1. amorphous InGaZnO_x (In/Ga/Zn molar ratio 3/1/1), In atom (with a share of the trapped electrons; neighbours O at 2.12, 2.12, 2.32 and 2.50 Å; nearest metal Ga at 2.71 Å; 1.69 Å from the defect) at an O vacancy (charge 0; the missing O was bonded to 3 In and 1 Ga; nearest metals In at 1.7 Å, Ga at 1.7 Å, In at 2.6 Å, In at 2.8 Å and In at 3.5 Å): r2SCAN ΔSCF (remark: not checked against measurements; a learned potential made the glass) ΔBE(In 3d) relative to the In mean in the defect-free film -0.25 eV
2. a-In-Ga-O (cation ratio In:Ga = 1:5), random atom, defect-free: HSE06 ΔSCF on r2SCAN geometries (remark: not checked against measurements; a learned potential made the glass) highest of 4 site-resolved indium 3d binding-energy shifts, with the indium mean in the defect-free film taken as zero 0.39 eV, 1σ spread of the In 3d core-level binding-energy shift over 4 sites 0.35 eV, O 1s core-level shift (CLS) averaged over 16 sites and referenced to the mean O binding energy in the defect-free film -0.08 eV, O 1s BE shift vs. the defect-free film's O mean (lowest of 16 sites) -0.88 eV, highest of 16 site-resolved oxygen 1s binding-energy shifts, with the oxygen mean in the defect-free film taken as zero 0.80 eV, 1σ spread of the O 1s core-level binding-energy shift over 16 sites 0.41 eV